Calculations on an O vacancy with added H near the interface of amorphous Al2O3 on β-Ga2O3(-201) (1.1 Å into the β-Ga2O3 from interface 1) with r²SCAN (remark: one site in one model; the passivant doesn't stay bonded at the defect; its depth differs with its charge; not checked against measurements) yield a binding energy (positive if bound) relative to a free H atom (Fermi level at the VBM of β-Ga2O3) of 4.59 eV.